When trigonal magnesium aluminum selenide Mg$_{2}$Al$_{2}$Se$_{5}$ (space group P$\bar{3}$m1) is calculated with r2SCAN, the ε$_{∞}$ is 5.37.
We ran r2SCAN on RbCaF3 (space group Pm-3m) and found that its ε$_{∞}$ is 2.08, its lowest optical phonon frequency ω$_{opt}$(Γ) is 65 1/cm, its highest zone-centre phonon wavenumber with the longitudinal-optical (LO) correction is 500 1/cm and its average polar-mode frequency ⟨ω⟩ is 72 1/cm.
When iodosodalite (Na$_{4}$Al$_{3}$Si$_{3}$O$_{12}$I) is calculated with r2SCAN, the ε$_{∞}$ is 2.35, the lowest optical phonon frequency ω$_{opt}$(Γ) is 39 1/cm, the highest zone-centre phonon wavenumber with the longitudinal-optical (LO) correction is 1095 1/cm and the average polar-mode frequency ⟨ω⟩ is 116 1/cm.
When Rb2KAu3Sb2 (space group R-3m) is calculated with r2SCAN, the ε$_{∞}$ is 8.32.
We ran r2SCAN on orthorhombic barium hafnium oxide Ba$_{2}$HfO$_{4}$ (space group Pnma) and found that its ε$_{∞}$ is 3.14, its lowest optical phonon frequency ω$_{opt}$(Γ) is 21 1/cm and its highest zone-centre phonon wavenumber with the longitudinal-optical (LO) correction is 722 1/cm.
When triclinic Ge2 Sb1 Se6 Tl1 (space group P1) is calculated with r2SCAN, the ε$_{∞}$ is 8.56.
We ran HSE06 on orthorhombic lithium titanium oxide Li$_{2}$TiO$_{3}$ (space group Imm2) and found that its ε$_{∞}$ is 4.23, its lowest optical phonon frequency ω$_{opt}$(Γ) is 157 1/cm and its highest zone-centre phonon wavenumber with the longitudinal-optical (LO) correction is 879 1/cm.
We ran r2SCAN on cubic Al3 Cl1 Na4 O12 Si3 (space group P$\bar{4}$3n) and found that its ε$_{∞}$ is 2.21, its lowest optical phonon frequency ω$_{opt}$(Γ) is 79 1/cm, its highest zone-centre phonon wavenumber with the longitudinal-optical (LO) correction is 1080 1/cm and its average polar-mode frequency ⟨ω⟩ is 165 1/cm.
We ran r2SCAN on cubic Na1 Sb1 Se2 (space group Fd$\bar{3}$m) and found that its ε$_{∞}$ is 10.65, its lowest optical phonon frequency ω$_{opt}$(Γ) is -23 1/cm and its highest zone-centre phonon wavenumber with the longitudinal-optical (LO) correction is 200 1/cm.